GGA-PBEsol predicts that a (010) slab of monoclinic BaS2Sn in P21/c (thickness t = 12.0 Å) has an electron affinity of 2.1 eV. GGA-PBE predicts that the (110) surface of AgInTe2 in I-42d (4.6 Å film) has an electron affinity of 3.9 eV.